Computed values

compound  symmetry  method  result
Rh2Pd4Pt5  C2/m  DFT (r2SCAN)  site moments (Rh) 1.25 μB
Rb2B2Se7  C2/c  r2SCAN+rVV10  formation energy -0.6 eV per atom
ordered LaIn0.5Al0.5O3  P2_1/c  DFT (r2SCAN)  electron density of states mass 0.66 m_e; effective density of conduction states at 300 K 1.3e+19 per cm³; distance to the next conduction band 0.36 eV; hole mass 2.7 m_e; hole density of states mass 2.7 m_e; effective density of valence states at 300 K 1.1e+20 per cm³
PbAl2Si2O8 feldspar  -  r2SCAN shifted to the HSE06 gap  refractive index at long wavelengths 1.68; electronic permittivity 2.82; refractive index at 589 nm 1.70; birefringence at long wavelengths 0.018; birefringence at 589 nm 0.018; Abbe number 45